BiSbSe3, sheet | PBE+D3(BJ) | computed minimum direct band gap 1.183 eV
GaSc5N6 (P-6m2) | PBEsol | volume 12.8 Å^3/atom